First-principles data

formula; space group; case; theory; remark; result
ordered Ge0.5Si0.5O2; #47; -; DFT (PBEsol); -; "a-axis lattice constant 2.785 angstrom; b-axis length 6.097 angstrom; length of lattice vector c 6.111 angstrom; crystal density 5.272 g/cc; avg. NN distance rNN 1.817 angstrom; avg. distance from Ge to its 6 NNs 1.864 angstrom"
Hf2ZrNbO8; #38; neutral missing oxygen atom (site 2 of 6), 24-atom cell, from the pure elements; DFT (PBEsol); -; E_form 4.7 eV
Cs2HI; #127; -; DFT (PBE); -; "C33 24.36 GPa; C44 3.24 GPa; maximum zone-centre phonon frequency ω_max of the modelled cell 581.1 cm^-1"
PtS2; #164; two-dimensional crystal, 4 layers; r²SCAN+rVV10; -; VBM depth below vacuum 6.0 eV
TiNbRu2; #225; neutral missing niobium atom, 32-atom cell; DFT (r2SCAN); -; DOS within ~0.4 eV of EF 0.517 states/eV per atom
Pt3Au; #221; -; DFT (PBE); -; mean atomic volume 16 Å^3/atom
beta-AuSe; -; (0 1 0) face, 3.7 Å film; DFT (r2SCAN); -; workfunction 4.3 eV
SrZrB4C4; #83; -; DFT (PBEsol); -; DOS within ~0.4 eV of EF 0.115 states/eV per atom
TaSiC2; #156; silicon-site bismuth, 1 in 9; DFT (PBEsol); -; "a-axis lattice constant 3.225 angstrom; length of lattice vector c 5.592 angstrom; average distance from the impurity site to the 4 nearest atoms 2.345 angstrom; volume change per atom 3.297 %"
Cr3MoFeCoB4; #6; -; DFT (PBEsol); doubtful: it includes the strain energy of another functional's geometry; excess enthalpy over a mechanical mixture of P4/m Mo4FeCoB4 and P4/m Cr4FeCoB4 20.92 meV per atom
ordered Mg0.5Zn0.5GeO3; #146; -; DFT (r2SCAN); -; mean atomic volume 10 Å^3/atom
rock-salt MgS; Fm-3m; (001) surface, 10.4 Å film; HSE06@PBE; -; conduction band minimum below the vacuum level 2.2 eV